1. Cu substituting for W at the (114)[1-10] symmetric tilt grain boundary in C11b WSi2, one solute atom per 0.82 nm²: RPBE (remark: not checked against measurements) segregation energy from a substitutional site in bulk WSi2 (negative if bound) (most stable site) -1.43 eV